LaAg₄In₃Se₈O₃₂ (20-1) [C2/m] | DFT-r2SCAN (remark: may be polar) | surface energy per unit area 0.8 J/m²
CdCoDy (150) [Cmcm] | DFT-r2SCAN | WF 3.7 eV
Bi7V8ReO32 [P1] | HSEsol (remark: the magnetic order is undecided) | magnetization M 0.1 μB/atom
TaNi9Sb2 [P4/mmm] | DFT-r2SCAN | bulk modulus 198 GPa